First-principles data

Compound & Space group & Method & Specific heat c_v at 298 K [J/g·K] \\
\hline
MgZrPd2Sb2 & I-42d & r2SCAN & 0.249 \\
ScMoO4F & C2/m & r2SCAN & 0.590 \\
Cd3PCl3 & P-3m1 & r²SCAN+rVV10 & 0.347 \\
NiMn2O4 & Imma & r²SCAN+U & 0.571 \\
CaTeO4 & Pbcn & r2SCAN & 0.479 \\
MnFe(PO4)2 & Pmn2_1 & r²SCAN+U & 0.646 \\
ZnAuF6 & P21/c & r2SCAN & 0.452 \\
CoMoTeO6 & P2_12_12 & r²SCAN+U+rVV10 & 0.451 \\